Crystal, Space group, System, Method, Remark, Result, expt.
Se3Cl2, P21/c, +1.2% uniaxial strain along [100], PET-MAD-S 1.6+D3(BJ) (machine-learned potential), -, strain energy Es 0.249 meV per atom; uniaxial stress (tension positive) 0.248 GPa, -
K2NiF4-type La2NiO4, -, -, DFT-PBEsol, -, magnetization M 0.12 μB per atom, -
CdZn3S3Se, Cm, +0.8% isotropic strain within the (001) plane, PBE0@PBE, -, theoretical energy gap 3.18 eV, -
Ba2OI2, Cmmm, -, DFT-PBE, -, volume 36.5 A^3/atom, -
In2Al4N3Sb3, P3m1, -, rVV10, -, density of states within about 0.4 eV of the Fermi energy 0.277 states/eV per atom, -
AlBAs2, P3m1, -, rev-vdW-DF2, -, density of states within about 0.2 eV of the Fermi energy 0.313 states/eV per atom, -
L12 Pt3Ga, -, "uniaxial strain ∥ [001]: +4.5%, transverse dimensions constant", revTPSS, -, density of states within about 0.2 eV of the Fermi energy 0.697 states/eV per atom; mean magnitude of the group velocity on the Fermi surface 3.382 10⁵ m/s; uniaxial stress (tension positive) 13.93 GPa, -
BiGa2N3, P3m1, -, DFT-PBE, -, heat of formation 0.16 eV atom⁻¹, -
LaBiAl2O6, I-42m, -, CHGNet 0.3.0 (machine-learned potential), without LO-TO splitting, highest Γ-point phonon frequency 702 cm^-1, -
CaSc2SnO6, R-3, -, DFT-PBE, -, bulk modulus B 124 GPa, -
Al5As4Sb, R3m, -, DFT-PBE, -, theoretical energy gap 0.64 eV, -
PtPd3Si4, Amm2, -, DFT-PBE, -, volume 14.7 A^3/atom, -
ThNi5, P6/mmm, +1.5% biaxial strain in the (0001) plane, MACE-MPA-0 (machine-learned potential), -, strain energy Es 5.409 meV per atom; ⟨σ∥⟩ (tension positive) 4.021 GPa, -
InAlO3, R3c, "+2% biaxial strain in (0001), no Poisson relaxation", DFT-PBEsol, -, strain energy Es 12.28 meV per atom; ⟨σ∥⟩ (tension positive) 9.681 GPa, -
WMoN2, Pmm2, -1% isotropic strain within the (010) plane, SevenNet-0 (machine-learned potential), -, strain energy Es 3.877 meV per atom; ⟨σ∥⟩ (tension positive) -6.096 GPa, -
gallium phosphide, R-3m, -1.6% isotropic strain within the (10-10) plane, mBJ, -, direction-averaged hole mass mh (harmonic mean) 0.316 m_0, unstrained GaP (F-43m): hole mass = 0.67 m_e (300 K)
HfNbTiN3, Imm2, -, DFT-PBEsol, -, volume 10.4 A^3/atom, -
MoAg, Cmmm, under +1.5% shear between [010] and [100], DFT-PBEsol, -, average nearest-neighbor distance ⟨dNN⟩ 2.612 Å; shortest Mo–neighbor distance in the first coordination shell 2.612 Å; longest Mo bond length in the first coordination shell 3.346 Å, -
CaMgGe2Si2, R3m, -4.5% uniaxial strain along [1-100], DFT-PBE, -, volume 21.6 A^3/atom, -
hexagonal La2O3, P-3m1, +1% uniaxial strain along [0001], PBE+D3(BJ), doubtful, CBM effective mass 1.50 m_0, -
MoGeSi, I4mm, -, DFT-PBEsol, -, volume 14.1 A^3/atom, -
cadmium telluride, -, +1% axial strain in the [111] direction, DFT-PBEsol, doubtful, mean electronic dielectric constant ε∞ 9.592; long-wavelength index of refraction (isotropic average) 3.097, "unstrained CdTe (F-43m): refractive index = 2.75 (below the absorption edge); unstrained CdTe (zincblende, F-43m): electronic permittivity = 7.1 (300 K)"
K3Cl2Br, I4/mmm, +2% axial strain in the [110] direction, DFT-PBEsol, -, strain energy Es 1.292 meV per atom; uniaxial stress (tension positive) 0.678 GPa, -
PbHg4Se5, I4/mmm, under an applied pressure of 3 GPa, optB88-vdW, -, density of states within about 0.2 eV of the Fermi energy 0.356 states/eV per atom, -